Within DFT (r2SCAN), the (110) face of Pb8PdSn7Te16 (Cm, monoclinic) is found to have a γ_surf of 0.27 J/m^2.
The (11-20) face of InAl2N3 (P6_3mc, hexagonal) was studied in DFT (r2SCAN), where its γ_surf equals 1.66 J/m^2.
The (113) face of ordered MgTe0.75Se0.25 (P-4m2, tetragonal) was studied in r2SCAN+rVV10, where its γ_surf equals 0.57 J/m^2.
The (011) face of CaYBiSe4 (P2/m, monoclinic) was studied in r2SCAN+rVV10, where its γ_surf equals 0.61 J/m^2.
The (10-11) surface of hcp Hf (P63/mmc) was studied in r2SCAN+rVV10, where its γ_surf equals 2.18 J/m^2.
Within DFT (r2SCAN), the (310) surface of quadruple perovskite CaCu3Mn4O12 (Im-3) is found to have a γ_surf of 1.52 J/m^2.
The (10-1) face of Na2SnTeO6 (P2_1/c, monoclinic) was studied in DFT (r2SCAN), where its γ_surf equals 1.40 J/m^2.
Within r2SCAN+rVV10, the (11-22) surface of RbHgAs (P63/mmc) is found to have a γ_surf of 0.46 J/m^2.
The (001) surface of DyScTe (P4/nmm) was studied in DFT (r2SCAN), where its γ_surf equals 1.15 J/m^2.
Within r2SCAN+rVV10, the (010) face of olivine-type calcium thiosilicate is found to have a γ_surf of 0.78 J/m^2.
Within DFT (r2SCAN), the (100) surface of Fe2Pd6Cu (Fmmm) is found to have a γ_surf of 1.78 J/m^2.
The (111) face of calcium metagermanate perovskite (Pnma, orthorhombic) was studied in DFT (r2SCAN), where its γ_surf equals 1.19 J/m^2.